Simulation summary

[PBEsol, of the electrons alone, at long wavelengths] α-GaPO4 in P3121, no. 152: refractive index n = 1.661, birefringence Δn = 0.021; vs lab value: refractive index = 1.603 (quartz type, at 589 nm)